anatase HfO2 (I41/amd) / r²SCAN / ΔE relative to Pca21 13.02 meV per atom